DFT (r2SCAN) predicts that Ag2BeSnS4 in I-42m, #121 has a bulk modulus of 66 GPa.